First-principles data

Q: What does DFT-HSE06 give for a (110)-oriented Ba2MgSeO6 surface in No. 225 (8.4 Å thick)?
A: The E_vac − E_CBM is 3.66 eV.

Task: estimate the DFT-HSE06 result for a (110)-oriented Cu2HgGeS2Se2 surface in No. 42 (11.2 Å thick).
Answer: E_vac − E_CBM 5.49 eV

Task: estimate the DFT (LDA) result for a (001)-oriented YCuS2 surface in No. 19 (12.4 Å thick).
Answer: E_vac − E_CBM 4.57 eV

Q: What does DFT-HSE06 give for a (110) slab of FrAt (francium astatide) in No. 221 (6.6 Å thick)?
A: The E_vac − E_CBM is 1.90 eV.

Q: What does N12 give for the (11-20) surface of RbBrF2 in R-3m (4.6 Å film)?
A: The E_vac − E_CBM is 2.86 eV.

Q: What does DFT-PBEsol give for a (001)-oriented L-Mg2NF surface (7.5 Å thick)?
A: The E_vac − E_CBM is 2.38 eV.

Q: What does DFT-r2SCAN give for the (100) surface of YTaN2O in Pnma (11.4 Å film)?
A: The E_vac − E_CBM is 3.21 eV.

Q: What does r2SCAN+D3(BJ) give for a freestanding sheet of CeH2P2O6 in No. 164 (layer count 2)?
A: The E_vac − E_CBM is 5.32 eV.